HSE06 hybrid DFT predicts that ReLa7Cl12 in R-3, #148 has a calculated band gap of 0.60 eV.
Measurements on HgO (montroydite, Pnma) find a band gap of 1.9 eV. GW (G₀W₀@r2SCAN) predicts that HgO in P3221, #154 has a calculated band gap of 2.47 eV.